Simulation summary

When a surface Al atom (bonded to 3 O, and to N of the adsorbate; 0.4 Å above the adsorbate-free surface's top heavy atom) beside reacted trisilylamine (split into H8NSi3 (on Al and O) and H (on Al)) on clean α-Al$_2$O$_3$(0001) (surface concentration Γ = 0.73 nm⁻²) is calculated with HSE06 ΔSCF on r²SCAN+rVV10 geometries (remark: its lab check passed, but had no case like this; its calibration, in a metal, may not carry over; other products may be lower), the Al 2p3/2 core-electron binding energy (CEBE) from the adsorbate-free substrate's vacuum level on a scale anchored to one measured line is 78.44 eV.